Computed values

| formula | space group | case | method | frequency below which heat is carried (50%) [cm-1] | frequency below which heat is carried (90%) [cm-1] |
|---|---|---|---|---|---|
| Ca3AlSb3 | Pnma | 600 K | r²SCAN+rVV10 | 41 | 88 |
| Cr2NiB2 | Immm | at 600 K | r2SCAN | 137 | 244 |
| Zn2MoO4(TeO3) | P21 | 300 K | r2SCAN | 37 | 145 |
| Ba7Ti(BO3)6 | R-3 | 600 K | r2SCAN | 38 | 256 |
| yttrium oxyorthogermanate | Pnma | 600 K | r2SCAN | 59 | 178 |
| MoSeS | P-3m1 | at 300 K | r²SCAN+rVV10 | 85 | 142 |
| Zn2Sn2As3N | C2 | at 600 K | r2SCAN | 41 | 94 |
| orthorhombic zinc silicon nitride | Pna21 | 600 K | r2SCAN | 70 | 128 |
| AgScSnS4 | Imma | 600 K | r2SCAN | 33 | 165 |
| AgSbTeO6 | P-31c | 300 K | r2SCAN | 105 | 297 |
| SrIn2SnO6 | R-3 | 600 K | r2SCAN | 61 | 168 |
| zincochromite (zinc chromite) | - | 600 K | r²SCAN+U | 77 | 237 |
| Gd3(BO3)2F3 | C2/c | 300 K | r2SCAN | 51 | 235 |
| BaSrCuO3 | C2/m | 300 K | r2SCAN | 54 | 199 |
| chalcopyrite CuGaTe2 | I-42d | at 300 K | r²SCAN+rVV10 | 34 | 75 |
| IrO2F | Cc | at 600 K | r2SCAN | 72 | 137 |